{"compound": "DyCuPb", "space_group": "P6₃mc, hexagonal", "method": "DFT (PBEsol)", "formation energy per atom [eV atom⁻¹]": -0.43}
{"compound": "Ca₆Sn₂O", "space_group": "Fm3̄m, cubic", "method": "DFT (r2SCAN)", "formation energy per atom [eV atom⁻¹]": -1.23}
{"compound": "Ba₃Pb₂MgO₈", "space_group": "Pm, monoclinic", "method": "DFT (r2SCAN)", "formation energy per atom [eV atom⁻¹]": -2.08}
{"compound": "WMoB", "space_group": "Fmmm", "method": "DFT (r2SCAN)", "formation energy per atom [eV atom⁻¹]": -0.31}
{"compound": "Ru₅Rh₇", "space_group": "Amm2, orthorhombic", "method": "r²SCAN+rVV10", "formation energy per atom [eV atom⁻¹]": 0.02}
{"compound": "CuAl₅Se₈", "space_group": "F4̄3m, cubic", "method": "DFT (r2SCAN)", "formation energy per atom [eV atom⁻¹]": -0.91}
{"compound": "InGe₆Se₈", "space_group": "R3̄, rhombohedral", "method": "r²SCAN+rVV10", "formation energy per atom [eV atom⁻¹]": -0.22}
{"compound": "CaAl2Si2", "space_group": "P-3m1", "method": "DFT (r2SCAN)", "formation energy per atom [eV atom⁻¹]": -0.36}
{"compound": "SrLaInO4", "space_group": "Pmc21", "method": "DFT (r2SCAN)", "formation energy per atom [eV atom⁻¹]": -2.81}
{"compound": "CeAg₂In", "space_group": "Fm3̄m, cubic", "method": "DFT (r2SCAN)", "formation energy per atom [eV atom⁻¹]": -0.36}
{"compound": "CuHgSe₂", "space_group": "I4̄2d, tetragonal", "method": "DFT (r2SCAN)", "formation energy per atom [eV atom⁻¹]": -0.20}
{"compound": "FeSb₂Se₄", "space_group": "C2/m, monoclinic", "method": "r²SCAN+rVV10", "formation energy per atom [eV atom⁻¹]": -0.28}
{"compound": "Cu₂HgSiSe₃S", "space_group": "Cm, monoclinic", "method": "hybrid DFT (HSE06)", "formation energy per atom [eV atom⁻¹]": -0.45}
{"compound": "Ba₄ZnO", "space_group": "Cmcm, orthorhombic", "method": "DFT (r2SCAN)", "formation energy per atom [eV atom⁻¹]": -0.96}
{"compound": "ZrTa₂N", "space_group": "Cmmm, orthorhombic", "method": "DFT (r2SCAN)", "formation energy per atom [eV atom⁻¹]": -0.85}
{"compound": "Sc₈Al₄C₃N", "space_group": "R3̄m, rhombohedral", "system": "no spin", "method": "DFT (r2SCAN)", "formation energy per atom [eV atom⁻¹]": -0.71}
{"compound": "CuAlSnSe₄", "space_group": "I4̄, tetragonal", "method": "DFT (r2SCAN)", "formation energy per atom [eV atom⁻¹]": -0.61}
{"compound": "BaPdIn", "space_group": "Pbcm, orthorhombic", "method": "DFT (r2SCAN)", "formation energy per atom [eV atom⁻¹]": -0.65}
{"compound": "CuIn₂PS₂", "space_group": "I4̄m2, tetragonal", "method": "hybrid DFT (HSE06)", "formation energy per atom [eV atom⁻¹]": -0.52}
{"compound": "thortveitite-type indium germanate", "method": "hybrid DFT (HSE06)", "formation energy per atom [eV atom⁻¹]": -1.69}
{"compound": "Ta2V3Si3", "space_group": "I4cm", "method": "DFT (r2SCAN)", "formation energy per atom [eV atom⁻¹]": -0.64}
{"compound": "ZrSn₂O₆", "space_group": "P4₂/mnm, tetragonal", "method": "DFT (r2SCAN)", "formation energy per atom [eV atom⁻¹]": -2.45}
{"compound": "La4YN5", "space_group": "I4/m", "method": "DFT (r2SCAN)", "formation energy per atom [eV atom⁻¹]": -1.57}
{"compound": "LaPt₃Se₄", "space_group": "Pm3̄n, cubic", "method": "DFT (r2SCAN)", "formation energy per atom [eV atom⁻¹]": -0.91}